DFT results

In the lab, NbSe2 (P-3m1) shows a = 3.53, c = 6.29 Å (1T). In the lab, NbSe2 (hexagonal, P63/mmc) shows a density of 6.3 g/cm³ (298 K).
Q: What does r2SCAN+D3(BJ) give for 1T-niobium(IV) selenide?
A: The lattice constant a is 3.482 Å, the lattice parameter c is 6.255 Å, the density ρ is 6.342 g/cc, the mean distance to the closest neighbouring atom is 2.599 Å and the average nearest-neighbor distance around Se (CN = 3) is 2.599 Å.

Task: estimate the r2SCAN meta-GGA result for F substituting for O (next to 1 Cd and 3 Zn) in Mg2CdZnO4 (space group P3m1) (1 in 16).
Answer: lattice constant a 3.333 Å, lattice parameter c 10.88 Å, ⟨d⟩ from the doped site to its 4 NNs 2.226 Å and relative change in mean atomic volume 1.746 %